First-principles data

Formula  Symmetry  Case  Functional  Remark  Result
Fr2Ga2Sb2O  #12  -  DFT-PBEsol  -  polycrystalline shear modulus in the Voigt-Reuss-Hill approximation 15.69 GPa; E_VRH 39.01 GPa; Poisson's ratio from the Hill-averaged bulk and shear moduli 0.243; longitudinal sound speed in the polycrystalline material 2.660 km s⁻¹; isotropic aggregate V_S 1.550 km s⁻¹
Ta2TiWSi4  Pmm2  -  r2SCAN+SOC  -  formation energy per atom -0.23 eV per atom
CsMgBeCl5  P1  -  DFT-HSE06  -  polycrystalline shear modulus in the Voigt-Reuss-Hill approximation 4.52 GPa; E_VRH 11.22 GPa; largest normal-mode wavenumber at the simulation cell's Brillouin-zone center 638.4 1/cm; ΔH_mix relative to CsBe2Cl5 (C2) and CsMg2Cl5 (C2) -4.125 meV atom⁻¹; Poisson's ratio from the Hill-averaged bulk and shear moduli 0.241; longitudinal sound speed in the polycrystalline material 2.392 km s⁻¹
ordered Cd0.5Hg0.5Se  #8  -  DFT-HSE06  -  formation energy per atom -0.53 eV per atom
CsScSSe  #160  -  DD-RSH-CAM  -  calculated E_g (direct) 3.319 eV
Nb2Au3  #71  -  vdW-DF2  -  cell volume per atom 19.4 Å^3/atom
ordered Sc0.5In0.25Ga0.25N  #166  -  PET-OMAD-S (machine-learned potential)  -  formation energy per atom -1.01 eV per atom
YVOSe2  #12  -  HISS  -  magnetic moment per atom 0.40 μB/atom
Mo2GaC  #12  -  DFT-r2SCAN  -  electronic density of states near the Fermi level (within about 0.2 eV) 0.872 states/eV per atom; Fermi-surface average of v_F 3.562 10⁵ m/s
Sr2YAgSe4  #10  -  DFT (LDA)  doubtful: it includes the strain energy of another functional's geometry  formation energy per atom -1.57 eV per atom
magnesium germanium nitride  #160  (10-10)-plane biaxial strain: +2%  DFT-r2SCAN  -  cell volume per atom 12.3 Å^3/atom
Ca4Po3Te  Pm-3m  +2.4% biaxial strain in the (001) plane  DD-r2SCANH  -  calculated E_g (direct) 2.716 eV
ordered Hg0.8Zn0.2S0.8Te0.2  #44  -  PET-MAD-S 1.6 (machine-learned potential)  -  formation energy per atom -0.34 eV per atom
ScNiPdIn  #216  -  MACE-MPA-0 (machine-learned potential)  -  lowest q = 0 optical phonon frequency ν_opt (minus sign if imaginary) 95.33 1/cm
Mg5CdS2Se2Te2  #1  -  DFT-r2SCAN  -  calculated E_g (direct) 2.329 eV
WRu2Ir  #63  -  MACE-MPA-0 (machine-learned potential)  -  lowest q = 0 optical phonon frequency ν_opt (minus sign if imaginary) 100.1 1/cm
SrLa2S2H4  #139  -  DFT-HSE06  -  calculated bandgap 2.02 eV
ZrRhPtPd  Pmmm  -  optB88-vdW  -  cell volume per atom 16.1 Å^3/atom
osmium tetroxide  #121  at p = 8 GPa  r2SCAN+rVV10+SOC  -  calculated bandgap 3.10 eV
MgCd2Zn3S6  #156  -  DFT-r2SCAN  -  electron effective mass 0.20 m_e
ordered Ba0.5Sr0.5Nb2O6  #10  -  PBE0-1/3  -  cell volume per atom 13.4 Å^3/atom
zeta′-Au5Sn  -  uniaxial ε_[0001] = +1.5%, ε_⊥ = 0  DFT-r2SCAN  without LO-TO splitting  maximum zone-center phonon frequency (no LO-TO splitting) 123 1/cm
ZrOsIrAl  #216  -  DFT-PBEsol  -  formation energy per atom -0.71 eV per atom
LiAuP2  Cm  -  MACE-MPA-0 (machine-learned potential)  -  lowest q = 0 optical phonon frequency ν_opt (minus sign if imaginary) 104.9 1/cm